Calculated properties

Calculations on the Li–Ti complex (Li_Al–Ti_Al) in wurtzite aluminum nitride (space group P63mc) (charge -2, spin 1/2, about Cs symmetry, nucleus: Al with 4 N at 1.85 to 1.90 Å, 3.21 Å from the atom with the most spin, mean of 2 alike) with PBEsol on HSE06 geometries yield a quadrupole coupling eQVzz/h of ²⁷Al of -2.77 MHz and a net spin on the atom (in its Voronoi cell) of 0.006 electrons. Calculations on the Cl–Ge complex (Cl_O–Ge_Al) in α-alumina (charge -1, spin 1/2, about C1 symmetry, nucleus: Al with 5 O at 1.80 to 1.99 Å and 1 Cl at 2.12 Å, 4.4 Å from the atom with the most spin) with HSE06 yield a quadrupole coupling eQVzz/h of ²⁷Al of -4.85 MHz, a field-gradient asymmetry η of 0.56, a net spin on the atom (in its Voronoi cell) of 0.007 electrons, a net s spin on the atom (in its PAW sphere) of 0.002 electrons, a net p spin on the atom (in its PAW sphere) of 0.002 electrons and a net d spin on the atom (in its PAW sphere) of 0.001 electrons.